Calculated properties

PBE+U gives Cs$_4$NiO$_3$ (P$\bar{1}$) a lattice constant a of 7.129 Å, a lattice constant b of 7.159 Å and a lattice constant c of 9.914 Å. PBEsol gives ZrMoCS (P$\bar{6}$m2) (+1% biaxial strain in the (0001) plane) a lattice constant a of 3.381 Å, a lattice constant c of 22.71 Å, a density of 6.830 g/cm³, a mean distance to the nearest neighbour of 2.329 Å, a shortest distance from C to its first shell of neighbours of 2.150 Å and a longest distance from C to its first shell of neighbours of 2.313 Å.